Compound, Space group, Method, Result, experimental value
PbNi(CN)4, P2/c, HSE06, calculated least direct gap 3.68 eV, -
BiScB2S6, R-3, HSE06, calculated least direct gap 2.28 eV; calculated band gap with spin-orbit coupling 1.80 eV, -
H2Si2O3, Fdd2, HSE06, calculated least direct gap 8.40 eV, -
PbTeO3, P41, r2SCAN+rVV10, calculated least direct gap 3.36 eV, -
rubidium sodium barium phosphide (Rb2Na2BaP2), R-3m, r2SCAN, calculated least direct gap 1.18 eV, -
CuPSe, Cmc21, HSE06, calculated least direct gap 1.58 eV, -
Ba4AcSbTe4, I4/mmm, HSE06, calculated least direct gap 0.84 eV, -
thallium rhodium oxide (TlRhO3), R3c, r2SCAN, calculated least direct gap 0.50 eV, -
cesium barium lanthanum oxide (CsBa2LaO4), Cmmm, r2SCAN, calculated least direct gap 2.55 eV, -
CsHBr2, Immm, PBE0, calculated least direct gap 6.29 eV; density 3.02 g/cm³, -
silver gold sulfide (AgAuS), Cmcm, HSE06, calculated least direct gap 1.96 eV; calculated band gap with spin-orbit coupling 1.14 eV, -
PdPS, P21/c, HSE06, calculated least direct gap 1.71 eV, "PdPS (Pbcn): optical gap 1.38 eV (single crystal, 298 K, optical transmission)"